Simulation summary

crystal, system, method, ΔE vs. the undeformed cell [meV per atom], average in-plane stress (σ_xx + σ_yy)/2 (tensile > 0) [GPa]
cubic perovskite BaTiO₃, (110) in-plane biaxial strain of +2.4%, CHGNet 0.3.0 (machine-learned potential), 13.93, 6.887